Compound; Case; Functional; Remark; Average clamped static dielectric constant; κ along the surface normal of the film (static, fixed strain); Average high-frequency dielectric constant ε_∞; Static k value along the long a-axis at fixed strain; ε_22(0), electronic plus ionic, at fixed strain; Clamped static relative permittivity along the polar axis c
ZrO2:Ca (Pca2₁, 3.12% cation-site substitution, 1.56% of O sites vacant for charge balance); (001) growth plane, -1% biaxial strain, disorder represented by a single quasi-random Zr31CaO63 supercell; r2SCAN+rVV10; not checked against measurements; 24.2; 27.2; 4.99; 20.6; 24.8; 27.2